DFT results

| compound | symmetry | system | functional | remark | result | measured |
|---|---|---|---|---|---|---|
| germanium(IV) sulfide-II | - | - | DFT-r2SCAN | - | elastic constant C44 28.73 GPa; Poisson's ratio (Hill average) 0.224; longitudinal speed of sound in a polycrystal 3.842 km/s; transverse speed of sound in a polycrystal 2.292 km/s; elastic Debye temperature 261.5 K | GeS2 (amorphous): Debye temperature = 170 K (low-temperature limit) |
| Nb6VPd(100) surface | I4/mmm | 11.4 Å film | DFT-r2SCAN | - | work function 4.4 eV | - |
| Al4HfZr2C6 | R-3m | - | DFT-r2SCAN | - | formation energy -0.7 eV/atom | - |
| WSn3S5Se3 | Cm | Bi substituting for S (site 1 of 3), 1 in 10 | r2SCAN+SOC | - | density of states within about 0.4 eV of the Fermi level 0.234 states/eV per atom | - |
| Rh2PtSn | P4/mmm | neutral Sn vacancy (VSn), 32-atom cell | MS-PBEl | - | density of states within about 0.4 eV of the Fermi level 0.838 states/eV per atom | - |
| YbVO4 | I41/amd | (110) surface, 7.4 Å film | DFT-r2SCAN | 4f moments left out | magnetic moment 0.0 μB/atom | - |
| Mg4Pt3(0001) surface | R-3m | 7.1 Å film | DFT-HSE06 | - | calculated band gap 0.0 eV | - |
| CDA | Fdd2 | - | TPSS | doubtful | hole mass (harmonic mean over directions) 6.713 m_e | - |
| BaPdCl4 | Pbcn | - | DFT-HSE06 | - | calculated band gap 3.1 eV | - |
| andalusite (Al2SiO5) | - | Hg incorporated on the Al sublattice (HgAl) (5-fold site), 1 in 8 | PBE0-1/3 | - | calculated widest gap near the Fermi level 3.500 eV; calculated gap between filled and empty levels 3.264 eV; net spin moment of the cell 1 μB; largest spin moment on one atom 0.329 μB | undoped Al2SiO5 (andalusite, Pnnm): band gap = 9.2 eV (300 K, normal-incidence specular reflectance) |
| MgLa2Sn9 | P4/mmm | neutral La vacancy (VLa), 24-atom cell, from the pure elements | PET-MAD-S 1.6 (machine-learned potential) | - | formation energy 2.9 eV | - |
| Ta4IrPdNi2Si8 | Cm | - | DFT-r2SCAN | - | volume 14 Å³/atom | - |
| ordered In0.2Al0.8P0.8As0.2(11-20) surface | R3m | 4.0 Å film | DFT-HSE06 | - | electron affinity 3.5 eV | - |
| Cd2SnS2Se | P3m1 | (11-20) surface, 4.0 Å film | SOGGA | doubtful: it includes the strain energy of another functional's geometry | surface energy 0.3 J/m2 | - |
| Ti5In11 | P4mm | Ge substituting for In (site 6 of 7), 1 in 22 | DFT-PBEsol | - | density of states within about 0.4 eV of the Fermi level 0.577 states/eV per atom | - |
| ordered Zr0.75Ti0.25O2 | Fmm2 | Hf incorporated on the Zr sublattice (HfZr) (4-fold site), 1 in 6 | DFT-r2SCAN | - | lattice constant a 7.103 Å; lattice constant b 7.143 Å; lattice constant c 10.45 Å; mean distance from the doped site to its 4 nearest neighbours 2.033 Å; change in volume per atom -0.459 % | - |